compound	symmetry	theory	shear modulus G [GPa]	tensile modulus [GPa]	experimental value
MoB2O6	Pmn21	r2SCAN+U	17	37	-
PrNi7	No. 12	DFT (r2SCAN)	55	148	-
La9C48O8	P-3m1	r2SCAN+rVV10	79	195	-
kahlenbergite (KAl11O17)	-	DFT (r2SCAN)	86	221	-
TiSi2-type RuAl2	-	DFT (r2SCAN)	115	286	-
RuW2O6	No. 136	DFT (r2SCAN)	123	323	-
AcCoSi3	No. 107	DFT (r2SCAN)	69	172	-
Ba3MgZn2O6	No. 151	DFT (r2SCAN)	39	102	-
GeNb2Te4	P2/m	r2SCAN+rVV10	24	61	-
TiVN2	No. 166	DFT (PBEsol)	198	493	-
Ni12Ga4B	P4/mmm	DFT (PBEsol)	76	204	-
yttrium aluminum garnet (YAG)	-	DFT (r2SCAN)	113	283	shear modulus = 113 GPa, Young's modulus = 283.6 GPa (ceramic)